HN(CH3)2 adsorbed on Al-terminated Ni2Al3(10-11)
functional: detailed balance with unit sticking on r2SCAN+rVV10//rev-vdW-DF2
remark: the same calculation in rev-vdW-DF2 missed its lab check on binding energies
log10 of the thermal desorption rate constant k_des in s⁻¹ at 200 °C: 2.7
log10 of the thermal desorption rate constant k_des in s⁻¹ at 300 °C: 5.1
log10 of the thermal desorption rate constant k_des in s⁻¹ at 400 °C: 6.8